DFT results

compound, symmetry, case, measured, method, result
Zn2SbI, I-42d, -, -, r2SCAN, shear modulus 15 GPa; Young's modulus 38 GPa
Sc2Co2Al(1 1 2) surface, Immm, -, -, r2SCAN, E_surf 1.63 J/m2
ordered Cd0.75Zn0.25Se, I-42m, temperature: 300, -, HSE06, HSE06 lattice thermal conductivity κ_lat in the c direction at 300 K from the phonon Boltzmann equation 6.27 W/m-K
Bi2SnTe4, R-3m, -, "density = 7.49 g/cm³ (trigonal, calculated from lattice parameters)", vdW-DF3-opt2, crystal density 7.36 g/cm^3; energy relative to competing phases -6 meV per atom